Calculated properties

PBE predicts that GaAlN2 (P3m1) (-2% biaxial strain in the (0001) plane) has a hole mass (harmonic mean over directions) of 0.664 m_e, an energy relative to the unstrained cell of 12.51 meV/atom and a mean in-plane stress, positive in tension of -9.151 GPa.
PBE predicts that LiBiO3 (R-3c) (remark: doubtful) has a hole mass (harmonic mean over directions) of 0.748 m_e.
PBE gives RbOH (Cmcm) (sheared by +1.5% between the [010] and [001] axes) (remark: doubtful) a hole mass (harmonic mean over directions) of 2.104 m_e.
PBEsol predicts that AgCrS2 (R3m) (+0.75% uniaxial strain along [1-100]) (remark: doubtful) has a hole mass (harmonic mean over directions) of 0.750 m_e.
PBE gives BaSrZr2O6 (P4/mmm) (under 4 GPa) (remark: doubtful) a hole mass (harmonic mean over directions) of 1.239 m_e.
TASK predicts that BAs (F-43m) (in the unit cell of BP) has a hole mass (harmonic mean over directions) of 0.191 m_e.
LDA gives ZnSiO3 (Ibam) a hole mass (harmonic mean over directions) of 1.611 m_e.
GLLB-SC predicts that Ga4Al2P3Sb3 (P-4m2) has a hole mass (harmonic mean over directions) of 0.150 m_e.
PBEsol gives ZrSi3O8 (P3) (under 1.5 GPa) (remark: doubtful) a hole mass (harmonic mean over directions) of 2.428 m_e.
rev-vdW-DF2 predicts that Al2B4N5P (P3m1) (remark: doubtful: the gap is so narrow that the bands may be inverted) has a hole mass (harmonic mean over directions) of 2.212 m_e.
PBEsol gives K2ZrO3 (Pnma) (sheared by +6.75% between the [001] and [010] axes) a hole mass (harmonic mean over directions) of 2.355 m_e, an energy relative to the unstrained cell of 4.901 meV/atom and a shear stress of 1.304 GPa.
PBE+U predicts that BaPbZr2O6 (P4/mmm) (remark: doubtful) has a hole mass (harmonic mean over directions) of 1.572 m_e.